| Compound | Space group | System | Method | Remark | Result |
|---|---|---|---|---|---|
| Ag3AlGa2S6 | P31m | - | PET-OMAD-S (machine-learned potential) | - | bulk modulus K 82 GPa |
| NiBi2F8 | C2/m | ultrathin sheet, 2L | LDA+U | not the ground state | highest spin magnetic moment among all atomic sites 1.803 Bohr magnetons |
| Cd4At7Cl | P1 | - | optPBE-vdW | doubtful: it includes the strain energy of another functional's geometry | excess enthalpy over a mechanical mixture of I-42d CdAt2 and I-42d CdCl2 5.73 meV atom⁻¹ |
| Rb2ThSnS4 | P2/m | Sr-on-Rb substitution (site 2 of 2), substitution level 1/8 | PET-OMat-S (machine-learned potential) | - | substitution energy -0.05 eV |
| FeIn2Se4 | I-42m | Ag-on-Fe substitution, substitution level 1/5 | HSE12s | - | total spin magnetic moment of the cell 15 Bohr magnetons; highest spin magnetic moment among all atomic sites 3.632 Bohr magnetons |
| Zn2SiF8 | C2/m | Cl-on-F substitution (2-fold site), substitution level 1/24 | LDA | doubtful: it includes the strain energy of another functional's geometry | substitution energy 3.42 eV |
| MnFe2Pd4Ni5 | P4/mmm | Zn-on-Mn substitution, substitution level 1/4 | PBEsol | - | lattice constant a 3.688 Å; cell length c 10.80 Å; doped-site bond distance d_avg, averaged over the 12 nearest neighbours 2.535 Å; volume change per atom -0.088 % |
| ZnHg5Te6 | P31m | - | Stillinger-Weber (force field) | - | aggregate shear-wave velocity V_S 1.405 km s⁻¹; θ_D from the mean sound velocity 146.9 K |
| Fe2CoNi | Pmmm | (110) surface plane, film 8.1 angstroms in thickness | PBEsol | - | surface energy σ 2.50 J m⁻² |
| ZrGeO4 | I41/a | Sc substituting for Ge, 1 in 8 | HSE06 | doubtful: it includes the strain energy of another functional's geometry | substitution energy -1.69 eV |
| Mg2Ir5B2Ge | P4/mbm | Ga-on-Ge substitution, substitution level 1/4 | r²SCAN | - | DOS near E_F (about ±0.4 eV) 0.159 states/eV per atom |
| MgTiZn | P4/nmm | (001) surface plane, film 10.3 angstroms in thickness | r²SCAN | - | average nearest-neighbor distance 2.772 Å; film thickness measured between the outermost atomic centers 8.205 Å; closest atom–atom distance 2.755 Å |
| haydeeite (MgH6Cu3O6Cl2) | - | - | PBEsol+SOC | - | highest spin magnetic moment among all atomic sites 0.611 Bohr magnetons; magnitude of the largest atomic orbital magnetic moment 0.057 Bohr magnetons |
| RhPd5 | Cmmm | (010) surface plane, film 5.8 angstroms in thickness | optB88-vdW | - | DOS near E_F (about ±0.2 eV) 2.220 states/eV per atom |
| Sc5CN4 | I4/m | - | HSE06 | - | DOS near E_F (about ±0.2 eV) 0.200 states/eV per atom |
| CaY2Cu2Al7 | R-3m | Cd-on-Al substitution (6-fold site), substitution level 1/28 | TM | doubtful: it includes the strain energy of another functional's geometry | substitution energy 0.59 eV |
| LaYBi | P4/nmm | - | BEEF-vdW | - | DOS near E_F (about ±0.2 eV) 1.026 states/eV per atom |
| Pt3Sn2 | Cmcm | Cd-on-Sn substitution (7-fold site), substitution level 1/12 | MS-PBEl | - | DOS near E_F (about ±0.4 eV) 0.399 states/eV per atom |
| Y2CF2 | P-3m1 | (11-20) surface plane, film 7.3 angstroms in thickness | WC | doubtful: it includes the strain energy of another functional's geometry | surface energy σ 1.55 J m⁻² |
| 2H-AgNiO2 | P6_3/mmc | neutral O vacancy defect, periodic cell with 32 atoms | PBEsol | doubtful: the cell isn't fully relaxed | DOS near E_F (about ±0.4 eV) 0.481 states/eV per atom; spin polarization near E_F 3.04 %; total spin magnetic moment of the cell 2.434 Bohr magnetons; highest spin magnetic moment among all atomic sites 1.007 Bohr magnetons |
| InSn2Sb | I-42d | (110) surface plane, film 7.0 angstroms in thickness | PBEsol | - | average nearest-neighbor distance 2.853 Å; film thickness measured between the outermost atomic centers 5.359 Å; closest atom–atom distance 2.830 Å |
| SrCaGa2 | Amm2 | (010) surface plane, film 8.5 angstroms in thickness | PBEsol | - | surface energy σ 0.73 J m⁻² |
| Nb4W3Mo4 | - | (110)-oriented film, about 9 Å thick, orientation given in the ordered crystal's axes, with cobalt in place of the outermost tungsten | PBEsol | - | average nearest-neighbor distance 2.594 Å; thickness between the outermost atoms 7.957 Å; d_NN between a substituted site and the rest of the film 2.430 Å |
| C15 TaV2 | Fd-3m | Ga substituting for V, 1 in 16 | BEEF-vdW | - | DOS near E_F (about ±0.4 eV) 1.017 states/eV per atom |